Formula	Case	Functional	Remark	Result
substitutional F_O in the a-HfO2-based stack between W(110) electrodes, O excess 6.2 nm⁻²	interface 1, a-HfO2 side, 9.5 Å from the electrode's surface plane, site bonded to 4 Hf, 8.8×10¹³ /cm²	LAK	one site in one model	defect-induced gain in Bader electrons of the electrode 0.43; fluorine Bader charge -0.82 e
F on O's site in a stack of monoclinic HfO2(001) between TaC(001) electrodes	2.1 Å from the electrode's outer plane at interface 1, at a site bonded to 2 Hf + 1 Ta, 7.5×10¹³ per cm²	r²SCAN	one site in one model; only metastable here	defect-induced gain in Bader electrons of the electrode 0.32; closest-neighbor bond length of the F atom, to Hf 2.24 Å; fluorine Bader charge -0.82 e
F occupying one O site in a stack of orthorhombic-phase Hf0.5Zr0.5O2 between (111)-oriented TiN electrodes	d = 1.4 Å from the electrode's outermost plane, interface 2, 2 Hf + 3 Ti coordination, 6.3×10¹³ cm^-2	LAK	one site in one model; the defect moves or rebonds away from this site	defect-induced gain in Bader electrons of the electrode 0.35; fluorine Bader charge -0.87 e
interstitial H in a stack of monoclinic ZrO2(010) between TiN(001) electrodes	9.2 Å from the electrode's outer plane at interface 2, in the monoclinic ZrO2, 9.2×10¹³ per cm²	r²SCAN	one site in one model; the defect moves or rebonds away from this site	defect-induced gain in Bader electrons of the electrode -0.39; hydrogen Bader charge -0.63 e; closest-neighbor bond length of the H atom, to Zr 2.13 Å
interstitial F in a stack of amorphous SiO2 between Mo(110) electrodes with 1.8 more O per nm²	1.7 Å from the electrode's outer plane at interface 1, 8.9×10¹³ per cm²	PBEsol	one site in one model	defect-induced gain in Bader electrons of the electrode -0.65; fluorine Bader charge -0.69 e
fluorine substituted for oxygen in a stack of orthorhombic Hf0.5Zr0.5O2 sandwiched between tungsten (001) electrodes	d = 2.2 Å from the electrode's outermost plane, interface 2, 1 W + 2 Zr coordination, 7.5×10¹³ cm^-2	PBEsol	one site in one model	defect-induced gain in Bader electrons of the electrode 0.25; fluorine Bader charge -0.79 e
Ti substituting for Hf in a stack of monoclinic HfO2(010) sandwiched between Mo(110) electrodes with 5.6 extra O atoms/nm²	interface #1, 3.2 Å from the electrode's outermost atomic layer, in the monoclinic phase of HfO2, CN = 7 (O), 9.4×10¹³/cm²	HSE06	one site in one model	defect-induced gain in Bader electrons of the electrode -0.04; titanium Bader charge 2.40 e
V_O in a TaN(001)/a-Al2O3/TaN(001) stack	interface 1, a-Al2O3 side, 3.9 Å from the electrode's surface plane, site bonded to 4 Al, 8.0×10¹³ /cm²	LAK	one site in one model; includes another atom's leaving its site	defect-induced gain in Bader electrons of the electrode -0.03
TaN(001)/m-HfO2(001)/TaN(001) stack with an interstitial H	m-HfO2, interface 1, distance to outer electrode plane 8.6 Å, defect density 7.5×10¹³/cm²	LAK	one site in one model	defect-induced gain in Bader electrons of the electrode 0.06; hydrogen Bader charge -0.62 e
interstitial F in a stack of amorphous HfO2 between TiN(001) electrodes with 5.2 more O per nm²	2.5 Å from the electrode's outer plane at interface 1, 8.6×10¹³ per cm²	r²SCAN	one site in one model	defect-induced gain in Bader electrons of the electrode -0.54; closest-neighbor bond length of the F atom, to Hf 2.06 Å; fluorine Bader charge -0.80 e
F substituting for O in amorphous SiO2 sandwiched between Pt(111) electrodes	d = 2.2 Å from the electrode's outermost plane, interface 1, 2 Pt + 1 Si coordination, 9.9×10¹³ cm^-2	HSE06	one site in one model; run without spin	defect-induced gain in Bader electrons of the electrode 0.43; fluorine Bader charge -0.88 e
interstitial Cl in a stack of amorphous SiO2 between Ru(0001) electrodes with 1.1 more O per nm²	d = 1.9 Å from the electrode's outermost plane, interface 1, 10.5×10¹³ cm^-2	r²SCAN	one site in one model	defect-induced gain in Bader electrons of the electrode -0.47; closest-neighbor bond length of the Cl atom, to Ru 2.47 Å; chlorine Bader charge -0.46 e